Calculated properties

Compound & Symmetry & Functional & Remark & ΔE$_f$ [eV atom⁻¹] \\
\hline
tantalum monoboride (TaB) & #63 & r2SCAN+rVV10//rev-vdW-DF2 & not checked against measurements & -0.90 \\
VAl10 & Fd-3m & r2SCAN+rVV10//rev-vdW-DF2 & - & -0.10 \\